Computed values

amorphous InGaZnO$_{4}$ (a-InGaZnO$_{4}$), Zn atom (neighbours O at 1.92, 1.99, 2.25 and 2.37 Å; H at 1.72 Å; nearest metal Ga at 3.03 Å; 1.72 Å from the defect) at an O vacancy holding one H (charge +1; as H on metal; the missing O was bonded to 3 In and 1 Zn; nearest metals Zn at 2.1 Å, In at 2.1 Å, In at 2.6 Å, In at 2.8 Å and Ga at 3.0 Å); DFT (r2SCAN) (remark: not checked against measurements; a learned potential made the glass; the structure isn't a minimum in HSE06; without the cell's charged background, about 0.2 eV higher per unit of positive charge; with the core hole its sign may differ); initial-state contribution to the Zn 1s binding energy shift from the average over Zn atoms in the defect-free film: 0.60 eV; initial-state Zn 1s core-level binding energy shift relative to the same atom in the defect-free structure: 0.62 eV
amorphous In-Ga-Zn oxide (In:Ga:Zn = 1:1:4), Zn atom (neighbours O at 1.97, 1.97, 2.03 and 2.06 Å; nearest metal In at 3.07 Å), defect-free, quenched sample 2; DFT (r2SCAN) (remark: not checked against measurements; a learned potential made the glass); initial-state contribution to the Zn 1s binding energy shift from the average over Zn atoms in the defect-free film: 0.11 eV
a-In-Zn-O (cation ratio In:Zn = 1:3), Zn atom (bonded to 4 O; 3.54 Å from the defect) at interstitial H (charge +1; as a hydroxyl; nearest metals Zn at 2.5 Å, In at 2.6 Å, Zn at 2.6 Å, Zn at 2.6 Å and Zn at 2.6 Å); DFT (r2SCAN) (remark: not checked against measurements; a learned potential made the glass; without the cell's charged background, about 0.2 eV higher per unit of positive charge; with the core hole its sign may differ); initial-state contribution to the Zn 1s binding energy shift from the average over Zn atoms in the defect-free film: 0.10 eV; initial-state Zn 1s core-level binding energy shift relative to the same atom in the defect-free structure: 0.01 eV
amorphous 5:1:6 indium-gallium-zinc oxide, Zn atom (bonded to 4 O; to 5 O without the defect; 1.90 Å from the defect) at an O vacancy (charge 0; the missing O was bonded to 1 In, 1 Ga and 2 Zn; nearest metals Ga at 1.7 Å, In at 1.8 Å, Zn at 1.9 Å, Zn at 2.8 Å and Zn at 2.9 Å); DFT (r2SCAN) (remark: not checked against measurements; a learned potential made the glass; with the core hole its sign may differ); initial-state contribution to the Zn 1s binding energy shift from the average over Zn atoms in the defect-free film: 0.62 eV; initial-state Zn 1s core-level binding energy shift relative to the same atom in the defect-free structure: 0.61 eV